DFT results

Crystal, Symmetry, Functional, Calculated band gap [eV]
Cr2TiO5, "C2/c, monoclinic", r2SCAN+U, 2.0
Ag2CdSiTe3Se, "Cm, monoclinic", G0W0 with spin-orbit coupling, 1.1
BiSbTe3, "P2/m, monoclinic", DFT-HSE06, 0.6
GeSi11C12, "Pm, monoclinic", HSE06+D3, 3.0